compound & space group & case & theory & electron affinity [eV] & observed \\
\hline
TiO2 & Pnma & (001) surface, 4.5 Å film & WC & 4.01 & TiO2 (phase not stated): electron affinity = 3.9 eV \\
InGaNAs & - & (11-20) film, about 7 Å thick (on the ordered crystal's own axes), with Sb for the outermost As & r2SCAN meta-GGA & 4.30 & - \\